{"formula": "La2NiAs", "sg": "Cmcm", "xc": "r2SCAN+rVV10", "formation enthalpy [eV atom⁻¹]": -0.96}
{"formula": "Au(AsF6)F", "sg": "#74", "xc": "r2SCAN meta-GGA", "formation enthalpy [eV atom⁻¹]": -1.82}
{"formula": "CrMnFeGa", "sg": "I-4m2", "xc": "r2SCAN meta-GGA", "formation enthalpy [eV atom⁻¹]": -0.05}
{"formula": "RbI2Br", "sg": "#8", "xc": "r2SCAN+rVV10", "formation enthalpy [eV atom⁻¹]": -0.95}
{"formula": "Cs5PdO2Se", "sg": "P4/mmm", "xc": "r2SCAN+rVV10", "formation enthalpy [eV atom⁻¹]": -1.14}
{"formula": "BaLaSi4N7", "sg": "#186", "xc": "r2SCAN meta-GGA", "formation enthalpy [eV atom⁻¹]": -1.36}
{"formula": "Pu2Pt4GaSi3", "sg": "#115", "xc": "r2SCAN meta-GGA", "formation enthalpy [eV atom⁻¹]": -1.02}
{"formula": "YWO4", "sg": "Cmmm", "xc": "r2SCAN+U", "formation enthalpy [eV atom⁻¹]": -2.91}
{"formula": "Rb2ZrI4Br2", "sg": "I4/mmm", "xc": "r2SCAN+rVV10", "formation enthalpy [eV atom⁻¹]": -1.55}
{"formula": "VFeRuGa", "sg": "#216", "xc": "r2SCAN meta-GGA", "formation enthalpy [eV atom⁻¹]": -0.31}
{"formula": "wolframite-type indium orthovanadate", "sg": "#13", "xc": "r2SCAN meta-GGA", "formation enthalpy [eV atom⁻¹]": -2.22}
{"formula": "Y2Pt6CuB", "sg": "#166", "xc": "r2SCAN meta-GGA", "formation enthalpy [eV atom⁻¹]": -0.87}
{"formula": "Na2ZnSiTe4", "sg": "I-42m", "xc": "r2SCAN+rVV10", "formation enthalpy [eV atom⁻¹]": -0.61}
{"formula": "ZrRh4Pt7", "sg": "#2", "xc": "r2SCAN meta-GGA", "formation enthalpy [eV atom⁻¹]": -0.34}
{"formula": "MnNi4Zn5", "sg": "P4/mmm", "xc": "r2SCAN meta-GGA", "formation enthalpy [eV atom⁻¹]": -0.21}
{"formula": "Sr4Mg3", "sg": "#139", "xc": "r2SCAN meta-GGA", "formation enthalpy [eV atom⁻¹]": -0.01}
{"formula": "Ti3CrCo2", "sg": "#65", "xc": "r2SCAN meta-GGA", "formation enthalpy [eV atom⁻¹]": -0.22}
{"formula": "K3PoS2", "sg": "#189", "xc": "r2SCAN+rVV10", "formation enthalpy [eV atom⁻¹]": -0.98}
{"formula": "Mg3Ag7In2", "sg": "#139", "xc": "r2SCAN meta-GGA", "formation enthalpy [eV atom⁻¹]": -0.15}
{"formula": "Ta3Rh2Ir", "sg": "#123", "xc": "r2SCAN meta-GGA", "formation enthalpy [eV atom⁻¹]": -0.55}
{"formula": "BaZn3", "sg": "#63", "xc": "r2SCAN meta-GGA", "formation enthalpy [eV atom⁻¹]": -0.23}
{"formula": "Y2Pd3PtSi4", "sg": "P-4m2", "xc": "r2SCAN meta-GGA", "formation enthalpy [eV atom⁻¹]": -0.97}
{"formula": "Rb3In3RhO8", "sg": "#166", "xc": "r2SCAN meta-GGA", "formation enthalpy [eV atom⁻¹]": -1.58}
{"formula": "KHSe3", "sg": "#2", "xc": "r2SCAN+rVV10", "formation enthalpy [eV atom⁻¹]": -0.44}